We ran r2SCAN + spin-orbit coupling on holes in LiBaZr2F11 (I4/m) (remark: The holes are so heavy that they may hop rather than move in bands, which the calculation assumes) and found that its 300 K Seebeck coefficient when doped to 1e+18 carriers per cubic centimeter is 730 μV K⁻¹, its 300 K Seebeck coefficient when doped to 1e+19 carriers per cubic centimeter is 532 μV K⁻¹, its 300 K Seebeck coefficient when doped to 1e+20 carriers per cubic centimeter is 333 μV K⁻¹ and its 300 K Seebeck coefficient when doped to 1e+21 carriers per cubic centimeter is 129 μV K⁻¹.

When p-type transport in AgBiMo₂O₈ (I4̄) is calculated with HSE06 + spin-orbit coupling (remark: The holes are so heavy that they may hop rather than move in bands, which the calculation assumes), the 300 K Seebeck coefficient when doped to 1e+18 carriers per cubic centimeter is 768 μV K⁻¹, the 300 K Seebeck coefficient when doped to 1e+19 carriers per cubic centimeter is 570 μV K⁻¹, the 300 K Seebeck coefficient when doped to 1e+20 carriers per cubic centimeter is 372 μV K⁻¹ and the 300 K Seebeck coefficient when doped to 1e+21 carriers per cubic centimeter is 173 μV K⁻¹.

When p-type transport in Cs₂LiAsO₄ (Cmc2₁) is calculated with HSE06 + spin-orbit coupling (remark: The holes are so heavy that they may hop rather than move in bands, which the calculation assumes), the 300 K Seebeck coefficient when doped to 1e+18 carriers per cubic centimeter is 765 μV K⁻¹, the 300 K Seebeck coefficient when doped to 1e+19 carriers per cubic centimeter is 567 μV K⁻¹, the 300 K Seebeck coefficient when doped to 1e+20 carriers per cubic centimeter is 369 μV K⁻¹ and the 300 K Seebeck coefficient when doped to 1e+21 carriers per cubic centimeter is 170 μV K⁻¹.

We ran r2SCAN + spin-orbit coupling on electron carriers in sodium hydrogen fluoride (I4/mcm) and found that its 300 K Seebeck coefficient when doped to 1e+18 carriers per cubic centimeter is -420 μV K⁻¹, its 300 K Seebeck coefficient when doped to 1e+19 carriers per cubic centimeter is -228 μV K⁻¹ and its 300 K Seebeck coefficient when doped to 1e+20 carriers per cubic centimeter is -76 μV K⁻¹.

When p-type transport in Ca₆Te₅Se (C2/m) is calculated with HSE06 + spin-orbit coupling, the 300 K Seebeck coefficient when doped to 1e+18 carriers per cubic centimeter is 451 μV K⁻¹, the 300 K Seebeck coefficient when doped to 1e+19 carriers per cubic centimeter is 257 μV K⁻¹, the 300 K Seebeck coefficient when doped to 1e+20 carriers per cubic centimeter is 95 μV K⁻¹ and the 300 K Seebeck coefficient when doped to 1e+21 carriers per cubic centimeter is 24 μV K⁻¹.

We ran r2SCAN + spin-orbit coupling on electrons in Ag2Zn2TeO6 (C2/m) and found that its 300 K Seebeck coefficient when doped to 1e+18 carriers per cubic centimeter is -393 μV K⁻¹, its 300 K Seebeck coefficient when doped to 1e+19 carriers per cubic centimeter is -203 μV K⁻¹ and its 300 K Seebeck coefficient when doped to 1e+20 carriers per cubic centimeter is -63 μV K⁻¹.

We ran HSE06 + spin-orbit coupling on holes in ScSb3S6 (P21/m) and found that its 300 K Seebeck coefficient when doped to 1e+18 carriers per cubic centimeter is 528 μV K⁻¹, its 300 K Seebeck coefficient when doped to 1e+19 carriers per cubic centimeter is 330 μV K⁻¹, its 300 K Seebeck coefficient when doped to 1e+20 carriers per cubic centimeter is 146 μV K⁻¹ and its 300 K Seebeck coefficient when doped to 1e+21 carriers per cubic centimeter is 10 μV K⁻¹.

When p-type transport in half-Heusler ScPdSb (F4̄3m) is calculated with HSE06 + spin-orbit coupling, the 300 K Seebeck coefficient when doped to 1e+18 carriers per cubic centimeter is 415 μV K⁻¹, the 300 K Seebeck coefficient when doped to 1e+19 carriers per cubic centimeter is 224 μV K⁻¹, the 300 K Seebeck coefficient when doped to 1e+20 carriers per cubic centimeter is 81 μV K⁻¹ and the 300 K Seebeck coefficient when doped to 1e+21 carriers per cubic centimeter is 26 μV K⁻¹.